Computed values

HSE06 hybrid DFT predicts that Li2MgHfNb2W3O18 [P1] has a theoretical band gap with spin-orbit coupling of 4.43 eV.
HSE06 hybrid DFT gives Ba6CoSc2Ta3O18 [P-3m1] a theoretical band gap with spin-orbit coupling of 4.04 eV.
r²SCAN's bands with HSE06's correction to the gap (with spin-orbit coupling) gives SnGeO3 [R-3] (temperature: 300, carriers: holes, doping: 19) a theoretical band gap with spin-orbit coupling of 2.80 eV.
r²SCAN's bands with HSE06's correction to the gap (with spin-orbit coupling) predicts that chalcopyrite zinc germanium nitride (temperature: 300, carriers: electrons, doping: 19) has a theoretical band gap with spin-orbit coupling of 2.95 eV. In the lab, ZnGeN2 (orthorhombic, Pna21) shows a band gap of 3.3 eV.